First-principles data

r²SCAN on HSE06 geometries gives a H interstitial defect in wurtzite AlN (charge 0, spin 1/2, about C3v symmetry, nucleus: N with 4 Al at 1.88 to 1.90 Å, 2.33 Å from the atom with the most spin, mean of 3 alike) (remark: this charge is never the stable one) an e²Qq/h (¹⁴N) of -0.03 MHz and an integrated spin magnetization in the atom's Voronoi volume of 0.054 electrons.
HSE06 on r²SCAN geometries gives an O atom (bonded to 2 In, 1 Ga and 1 Zn; 3.59 Å from the defect) at an O vacancy (charge 0; the missing O was bonded to 3 In and 1 Zn; nearest metals In at 1.5 Å, In at 2.0 Å, In at 2.4 Å, Zn at 2.5 Å and Zn at 3.1 Å) in amorphous InGaZnO4 (remark: such values missed their lab check; a learned potential made the glass) an oxygen-17 quadrupolar coupling C_Q of -3.18 MHz.
r²SCAN+rVV10 predicts that the reaction PH* → P* + H* (decomposition of an adsorbed fragment; the group's H moves to a surface Si atom that is two bonds from its site) bridging the two atoms of one dimer (Si and Si) on otherwise bare Si(001)-(2×1) (slab model with a 2.36 nm² lateral cell) has a TS distance between the H and Si atoms that become bonded of 1.68 Å, a TS bond length of the P–H bond that is cleaved of 2.05 Å and a lower limit of the transition-state imaginary frequency of 770 cm-1.
r²SCAN-D4//ωB97X-D3(BJ) predicts that an intermediate of the gas-phase ligand exchange RhCl(PF3)2 + Al(CH3)3 → Rh(CH3)(PF3)2 + Al(CH3)2Cl (singlet, with both the old and the new bonds) (remark: not checked against measurements) has a H$_{rel}$ (298 K, separated reactants as zero) of -163.8 kJ/mol.
r²SCAN ΔSCF on r²SCAN+rVV10 geometries gives a surface F atom (bonded to Al, and to In of the adsorbate; 0.1 Å below the adsorbate-free surface's top heavy atom; one of 2 alike) beside reacted InMe3 (split into C2H6In (on F) and CH3 (on Al)) on a-Al$_2$O$_3$ (7.2 F/nm²) (surface coverage 0.90 nm⁻²) (remark: its lab check passed, but had no case like this; one small patch, and a learned potential made the glass; the surface is metastable, as it has a lower form; other products may be lower) a F 1s BE (vs. E$_{vac}$ of the adsorbate-free surface, one-point calibration to experiment) of 692.60 eV.
r2SCAN gives a Li-for-Hf substitution in baddeleyite-type HfO$_2$ (spin magnetic moments of 3 and 2 μB in charge states +2 and +1, respectively) (remark: the same atoms are lower as another defect; the spin is unsure; one charge would lose its carrier to a band; depends on the cell's size; such energies were too low in their lab check) a classical (Franck-Condon) emission energy for radiative electron capture at charge +2 of 4.39 eV.
HSE06 ΔSCF on r²SCAN geometries predicts that an O–As defect pair (O$_{\mathrm{i}}$–As$_{\mathrm{Si}}$) in 4H-SiC (4H polytype, charge +1, on the Si site with 4 C at 1.88 to 1.89 Å and the C site with 4 Si at 1.88 to 1.90 Å, atom: As with 4 C at 1.89 to 1.93 Å, part of the defect) (remark: such values missed their lab check) has an As 3d XPS chemical shift vs. As on the Si site (q = +1) of -0.15 eV.
RPBE on rescaled r²SCAN geometries predicts that the Mo-S pair (Mo on Cu's site and S on Cu's site) in Cu [Fm-3m] (108-site supercell, 4.53 Å apart, on lattice sites 4.37 Å apart, sharing 2 host neighbours) (remark: the same calculation in r2SCAN missed its lab check on indium's pairs in Cu and Ag; the interaction reaches far, so further shells and periodic images may matter) has a binding energy E$_b$ (positive values indicate an attractive interaction) of 0.103 eV.
r2SCAN predicts that an O atom (bonded to 2 In, 1 Ga and 1 Zn; 2.67 Å from the defect) at interstitial H (charge -1; as H on metal; nearest metals Zn at 1.7 Å, Zn at 1.7 Å, In at 3.0 Å, In at 3.2 Å and Ga at 3.3 Å) in amorphous phase of In-Ga-Zn-O with 3:1:2 cation stoichiometry (remark: not checked against measurements; a learned potential made the glass; the structure isn't a minimum in HSE06; usually not the lowest form at this charge; includes a lasting rearrangement of the glass; without the cell's charged background, about 0.2 eV higher per unit of positive charge; with the core hole its sign may differ) has an initial-state O 1s core-level shift (CLS) from the mean O binding energy in the defect-free film of 0.19 eV and an initial-state O 1s core-level binding energy shift relative to the same atom in the defect-free structure of -0.31 eV.
ωB97X-D3(BJ) predicts that gaseous Si(CH2SiMe3)F3⁺ (doublet, cation of: trifluoro(trimethylsilylmethyl)silane) has a largest F-Si-F angle (at the central atom) of 110 degrees.
LAK on r²SCAN geometries predicts that an O atom (bonded to 3 Ga; 3.15 Å from the defect) at an O vacancy (charge 0; the missing O was bonded to 3 Ga; nearest metals Ga at 1.6 Å, Ga at 1.6 Å, Ga at 3.0 Å, Ga at 3.1 Å and Ga at 3.8 Å) in amorphous Ga$_2$O$_3$ (remark: such values missed their lab check; a learned potential made the glass) has an oxygen-17 quadrupolar coupling C_Q of 5.60 MHz.
a collision-limit estimate on CCSD(T)//PBE0-D3(BJ) gives the gas-phase reaction MoO2 → MoO + O (remark: not checked against measurements; a large T1 diagnostic) a log10 of the upper limit to the high-pressure-limit rate constant (s⁻¹) at 200 °C of -52.4, a log10 of the upper limit to the high-pressure-limit rate constant (s⁻¹) at 300 °C of -40.3 and a log10 of the upper limit to the high-pressure-limit rate constant (s⁻¹) at 400 °C of -31.8.
rev-vdW-DF2//r²SCAN+rVV10 predicts that C$_2$H$_6$ adsorbed on the clean m-ZrO$_2$($\bar{1}$11) surface (coverage 0.75 × 10¹⁴ cm⁻², molecular state) has an E$_{slab}$+ads − E$_{slab}$ − E$_{ads}$,free of -0.32 eV.
PBE0-D3(BJ) predicts that the gas-phase reaction Si(NMe2)2(OiPr)2 → Si(NMe2)(OiPr)2 + NMe2 (remark: not checked against measurements) has a bond strength as the dissociation enthalpy at T = 298 K of 407.6 kJ/mol and an entropy of reaction at 298 K and 1 bar of 212 J/(mol K).
r²SCAN+rVV10 gives a CuInP$_2$S$_6$ single layer adopting the CuInP$_2$S$_6$-type lattice (+2% biaxial strain, nonpolar reference structure in the polar cell) (remark: not checked against measurements) an energy relative to the polar phase of 317.53 meV per 10-atom cell.
transition-state theory on optB88-vdW//r²SCAN+rVV10 predicts that the reaction [C6H17N2Si]* + Ru(EtCp)(NC4H4) → EtCp* + [C6H17N2Si]Ru(NC4H4)* (Ru(EtCp)(NC4H4) = (ethylcyclopentadienyl)(pyrrolyl)ruthenium) at a full inhibitor layer of bis(dimethylamino)dimethylsilane (bound by SiMe2(NMe2)2 → SiC6H17N2* + ½ H2; 1.9 per nm²) on clean Ru(0001) (1.57 nm² supercell, gas pressure 10 Pa) (remark: not checked against measurements; from a constrained structure, not a true saddle; the final products' energy is unknown; with estimated vibrations) has a lg(r$_{net}$ / s⁻¹) per site, competing pathways excluded, T = 150 °C of -38.6, a lg(r$_{net}$ / s⁻¹) per site, competing pathways excluded, T = 250 °C of -31.5 and a lg(r$_{net}$ / s⁻¹) per site, competing pathways excluded, T = 350 °C of -26.7.
ωB97M-V//r²SCAN+rVV10 gives the reaction O-H* + Ru(chd)(CO)3 → O-Ru(CO)3(chd·H)* (Ru(chd)(CO)3 = tricarbonyl(1,3-cyclohexadiene)ruthenium) on β-Si$_3$N$_4$(0001) with 6.0 OH/nm² and 6.0 NH/nm² (1.50 nm² of surface per supercell) (remark: not checked against measurements; the slab has a lower form) a reaction energy with the products still adsorbed, referenced to the separated reactants of -0.12 eV.
optB88-vdW on rev-vdW-DF2 geometries gives an ordered monolayer of the phosphonic acid C11H25O4P (R-PO(OH)2 → RPO3H* + H*, R = 11-hydroxyundecyl, H* on a surface anion) on pristine Cu$_2$O(111) (remark: not checked against measurements; a non-stoichiometric surface may be more stable; a small difference, which magnifies errors; at one density or more, not every molecule is bonded to the surface; at one density or more, protons moved, so the layer isn't quite the equation's product; at one density or more, includes a rearrangement of the surface) a grafting energy per additional molecule between grafting densities of 3.23 and 4.84 nm⁻² (negative = favourable) of -3.2 eV.
DD-PBE0 on HSE06 geometries predicts that a vanadium-for-Si substitution in α-quartz SiO$_2$ [P3$_2$21] (charge -1, spin 1, about C2 symmetry, nucleus: O with 1 Si at 1.58 Å and 1 V at 1.86 Å, 1.86 Å from the atom with the most spin, mean of 4 alike) has an isotropic hyperfine parameter a for ¹⁷O of 3.63 MHz, an anisotropic part b of the ¹⁷O hyperfine interaction (A∥ = a$_{iso}$ + 2b) of 1.20 MHz, an electric quadrupole interaction constant eQV_zz/h of O-17 of -3.24 MHz and an integrated spin magnetization in the atom's Voronoi volume of 0.037 electrons.
r²SCAN+rVV10 predicts that polar orthorhombic (Pca21) ZrO$_2$ with Ti on 6.25% of the cation sites ((111) thin film under -3% epitaxial strain, equal biaxial, one Zr$_{30}$Ti$_2$O$_{64}$ SQS supercell, single-domain, Cartesian 1 along the longest lattice vector of the polar cell, 3 along +P with fluorite as the zero of polarization) (remark: not checked against measurements) has an effective thin-film piezoelectric coefficient d$_{33}$,f (substrate-clamped, along the surface normal) of -3.96 pm/V.
RPBE//rev-vdW-DF2 gives atomic I adsorbed on Al-terminated RuAl(100) (remark: the same calculation in rev-vdW-DF2 missed its lab check on binding energies) an adsorption Gibbs free energy ΔG$_{ads}$(T, p) at T = 200 °C and p = 10 Pa, harmonic approximation of -1.78 eV, an adsorption Gibbs free energy ΔG$_{ads}$(T, p) at T = 300 °C and p = 10 Pa, harmonic approximation of -1.57 eV and an adsorption Gibbs free energy ΔG$_{ads}$(T, p) at T = 400 °C and p = 10 Pa, harmonic approximation of -1.37 eV.
B2GP-PLYP-D3(BJ)//ωB97X-D3(BJ) gives the gas-phase EI fragmentation pathway AlFCl + e⁻ → AlCl + F⁺ + 2e⁻ (remark: not checked against measurements) a thermochemical threshold at 0 K of 22.01 eV.
rev-vdW-DF2 gives the reaction CHCCHCC* → CHCC* + CHC* on Al/Ir-terminated IrAl(110) (remark: not checked against measurements) a reaction energy relative to isolated adsorbed species, without coadsorbate interactions of 1.07 eV.
r²SCAN-D4//rev-vdW-DF2 gives gaseous HfI4 in the saturated vapor over solid HfI4 (C2/c chain phase, primitive cell of 4 formula units) (remark: the same calculation in rev-vdW-DF2 missed its lab check on differences between like compounds; melting and decomposition are ignored; the crystal's vibrations may need more k-points) a vapour-phase mole fraction at the temperature where the vapour pressure reaches 1 Torr of 1.